DFT results

- Bi$_3$O$_2$S$_2$I [I4mm]: r2SCAN+rVV10 computed smallest direct band-gap energy E$_g$,dir 1.12 eV
- Lu$_6$CaRb$_7$F$_{27}$ [Imm2]: r²SCAN heat of formation -3.9 eV/atom
- inverse perovskite Ba3PbO [Pm-3m]: HSE06 with spin-orbit coupling HSE06+SOC band gap 0.00 eV, E$_{inv}$ (HSE06, negative for inverted bands) -0.82 eV, HSE06 topologically non-trivial gap 0.00 eV
- GaLiSi$_2$N$_4$ [Pc], wavelength: 1064: crystal optics for second-harmonic generation (r2SCAN+rVV10's bands, shifted to HSE06's gap) walk-off angle ρ for the best phase-matched direction at 1064 nm 0.3 °, birefringence Δn at 1064 nm 0.034, shortest phase-matching SHG output wavelength 516 nm